Calculated properties

Calculations on orthorhombic perovskite BaPbO3 (Imma input geometry) with PW91 yield a calculated band gap of 0.3 eV.

Calculations on Fe1 Ge2 in No. 69 with PBEsol yield a formation energy per atom of -0.2 eV atom⁻¹.